| Compound | Space group | Functional | Result |
|---|---|---|---|
| rhombohedral Ba2Cu6GaSi | R-3m, rhombohedral | r2SCAN | interband ε2 (0.5 eV) 70; interband ε2 (0.75 eV) 54; interband ε2 (1 eV) 31; interband ε2 (1.25 eV) 23; interband ε2 (1.5 eV) 22; interband ε2 (2 eV) 12 |
| trigonal BiNiSe | P3m1, trigonal | r2SCAN+rVV10 | interband ε2 (3 eV) 11; interband ε2 (5 eV) 5.5 |
| tetragonal Pd5InGe | P4/mmm, tetragonal | r2SCAN | interband ε2 (0.5 eV) 15; interband ε2 (0.75 eV) 24; interband ε2 (1 eV) 44; interband ε2 (1.25 eV) 24; interband ε2 (1.5 eV) 26; interband ε2 (2 eV) 23 |
| tetragonal Ti3GaC | P4/mbm, tetragonal | r2SCAN | interband ε2 (3 eV) 17; interband ε2 (5 eV) 12 |
| XA-type Fe2NiAl | - | r2SCAN | interband ε2 (3 eV) 13; interband ε2 (5 eV) 6.7 |
| tetragonal YbMo2Al4 | I4/mmm, tetragonal | r2SCAN | interband ε2 (3 eV) 13; interband ε2 (5 eV) 14 |
| tetragonal Ca3Au2 | P4/mbm, tetragonal | r2SCAN | interband ε2 (3 eV) 2.6; interband ε2 (5 eV) 4.0 |
| Ta5W2 | R-3m | r2SCAN | interband ε2 (0.5 eV) 84; interband ε2 (0.75 eV) 64; interband ε2 (1 eV) 30; interband ε2 (1.25 eV) 16; interband ε2 (1.5 eV) 13; interband ε2 (2 eV) 16 |
| YScAg2 | Fm-3m | r2SCAN | interband ε2 (0.5 eV) 76; interband ε2 (0.75 eV) 40; interband ε2 (1 eV) 13; interband ε2 (1.25 eV) 8.9; interband ε2 (1.5 eV) 8.9; interband ε2 (2 eV) 6.8 |
| trigonal Ba3Sn8Bi | P3m1, trigonal | r2SCAN | interband ε2 (3 eV) 13; interband ε2 (5 eV) 4.5 |
| tetragonal Rh2ZnGa | P4/mmm, tetragonal | r2SCAN | interband ε2 (0.5 eV) 13; interband ε2 (0.75 eV) 13; interband ε2 (1 eV) 14; interband ε2 (1.25 eV) 14; interband ε2 (1.5 eV) 15; interband ε2 (2 eV) 15 |
| orthorhombic LaAgSn2 | Cmcm, orthorhombic | r2SCAN | interband ε2 (0.5 eV) 67; interband ε2 (0.75 eV) 49; interband ε2 (1 eV) 31; interband ε2 (1.25 eV) 23; interband ε2 (1.5 eV) 21; interband ε2 (2 eV) 20 |
| tetragonal Sc2AgZn2 | P4/mbm, tetragonal | r2SCAN | interband ε2 (3 eV) 6.0; interband ε2 (5 eV) 6.7 |
| monoclinic NbNi6Cu5 | P2/m, monoclinic | r2SCAN | interband ε2 (0.5 eV) 89; interband ε2 (0.75 eV) 72; interband ε2 (1 eV) 55; interband ε2 (1.25 eV) 47; interband ε2 (1.5 eV) 41; interband ε2 (2 eV) 26 |
| tetragonal YCoIn5 | P4/mmm, tetragonal | r2SCAN | interband ε2 (3 eV) 16; interband ε2 (5 eV) 7.7 |
| tetragonal MgPtAu2 | I-4m2, tetragonal | r2SCAN | interband ε2 (0.5 eV) 4.4; interband ε2 (0.75 eV) 6.5; interband ε2 (1 eV) 18; interband ε2 (1.25 eV) 33; interband ε2 (1.5 eV) 26; interband ε2 (2 eV) 17 |
| tetragonal CaPd3 | I4/mmm, tetragonal | r2SCAN | interband ε2 (3 eV) 12; interband ε2 (5 eV) 6.2 |
| cubic MnCoRhSb | F-43m, cubic | r2SCAN | interband ε2 (3 eV) 14; interband ε2 (5 eV) 8.2 |
| monoclinic Ag2IrO5 | C2/c, monoclinic | r2SCAN | interband ε2 (3 eV) 3.3; interband ε2 (5 eV) 2.9 |
| monoclinic Ti3Ru5P4 | Pm, monoclinic | r2SCAN | interband ε2 (3 eV) 19; interband ε2 (5 eV) 11 |
| BaSrCaFeO6 | F-43m | r2SCAN+U | interband ε2 (3 eV) 8.9; interband ε2 (5 eV) 4.7 |
| tetragonal Nb2RhIr | P4/mmm, tetragonal | r2SCAN | interband ε2 (0.5 eV) 42; interband ε2 (0.75 eV) 26; interband ε2 (1 eV) 18; interband ε2 (1.25 eV) 10; interband ε2 (1.5 eV) 13; interband ε2 (2 eV) 30 |
| tetragonal MoPt3 | P4/mmm, tetragonal | r2SCAN | interband ε2 (0.5 eV) 91; interband ε2 (0.75 eV) 62; interband ε2 (1 eV) 51; interband ε2 (1.25 eV) 49; interband ε2 (1.5 eV) 38; interband ε2 (2 eV) 30 |
| hexagonal ScMnP | P-62m, hexagonal | r2SCAN | interband ε2 (0.5 eV) 26; interband ε2 (0.75 eV) 25; interband ε2 (1 eV) 23; interband ε2 (1.25 eV) 23; interband ε2 (1.5 eV) 25; interband ε2 (2 eV) 19 |
| monoclinic Ba2AuZn2 | C2/m, monoclinic | r2SCAN | interband ε2 (3 eV) 4.9; interband ε2 (5 eV) 4.1 |
| tetragonal Ba2RhAuGe | P4/nmm, tetragonal | r2SCAN | interband ε2 (0.5 eV) 52; interband ε2 (0.75 eV) 36; interband ε2 (1 eV) 23; interband ε2 (1.25 eV) 19; interband ε2 (1.5 eV) 14; interband ε2 (2 eV) 9.7 |
| orthorhombic HfTiPt2 | Amm2, orthorhombic | r2SCAN | interband ε2 (0.5 eV) 61; interband ε2 (0.75 eV) 55; interband ε2 (1 eV) 43; interband ε2 (1.25 eV) 33; interband ε2 (1.5 eV) 27; interband ε2 (2 eV) 21 |
| CeCoSb2 | P4/nmm | r2SCAN | interband ε2 (0.5 eV) 45; interband ε2 (0.75 eV) 44; interband ε2 (1 eV) 35; interband ε2 (1.25 eV) 24; interband ε2 (1.5 eV) 19; interband ε2 (2 eV) 14 |
| phi-AgIn2 | - | r2SCAN | interband ε2 (3 eV) 6.8; interband ε2 (5 eV) 2.0 |
| orthorhombic Ti2CrSi6 | C222, orthorhombic | r2SCAN | interband ε2 (0.5 eV) 36; interband ε2 (0.75 eV) 33; interband ε2 (1 eV) 26; interband ε2 (1.25 eV) 19; interband ε2 (1.5 eV) 17; interband ε2 (2 eV) 22 |
| orthorhombic Ti5Ta5P6 | Amm2, orthorhombic | r2SCAN | interband ε2 (3 eV) 18; interband ε2 (5 eV) 11 |
| trigonal AgZnAl | P3m1, trigonal | r2SCAN | interband ε2 (3 eV) 11; interband ε2 (5 eV) 2.7 |